Computed values

crystal	space group	method	remark	result
MgHfO3	R3c, rhombohedral	GW (G0W0 from r2SCAN)	-	calculated band gap 7.36 eV
GaAl5N5Sb	R3, rhombohedral	r2SCANh	-	calculated band gap 1.90 eV
scheelite-type LuVO4	-	DFT-r2SCAN	-	static dielectric constant 15.9
Ru3PtCu2Al6	I4mm, tetragonal	PET-MAD-S 1.6 (machine-learned potential)	-	formation energy -0.70 eV per atom
Sc2Cd	P6_3/mmc, hexagonal	DFT (LDA)	-	formation energy -0.24 eV per atom
LaPdP	F-43m, cubic	PET-OMat-S (machine-learned potential)	-	volume 23.1 Å³ per atom
Ba4AsP11	P1, triclinic	DFT-HSE06	without LO-TO splitting	highest zone-center phonon frequency 478 cm⁻¹
MgSiPSb	I2_12_12_1, orthorhombic	LDA+SOC	-	hole mass (harmonic mean over directions) 0.218 m_e
GaAl2P3	I-4m2, tetragonal	DFT-r2SCAN	-	lattice constant a 3.868 Å; lattice constant c 16.37 Å; density 2.937 g/cm³; mean distance to the nearest neighbour 2.366 Å
Nb3Mo2WB6	C2, monoclinic	rev-vdW-DF2	-	density of states within about 0.4 eV of the Fermi level 0.368 states/eV per atom
KLiSO4	F-43m	vdW-DF2	-	calculated smallest direct gap 4.281 eV
Mg2Cd2ZnSe5	I-4m2, tetragonal	DFT-r2SCAN	without LO-TO splitting	highest zone-center phonon frequency 328 cm⁻¹